DFT results

Task: estimate the r2SCAN+D3(BJ) result for the (11-20) surface of Ca2Zn2SiGe (space group P-6m2) (6.3 Å film).
Answer: work function 4.11 eV

Q: What does HSE06 give for a (101) film of TaRu3Ge2 (about 11 Å thick (on the ordered crystal's own axes), with Pd for the outermost Ru)?
A: The work function is 4.76 eV.

Q: What does PBEsol give for a (110) slab of WCo3Al2 (space group P4/mmm) (t_film = 5.8 Å)?
A: The work function is 4.82 eV.

Task: estimate the PBEsol result for the (10-10) surface of MgLaAg2 (space group P63/mmc) (8.3 Å film).
Answer: work function 3.24 eV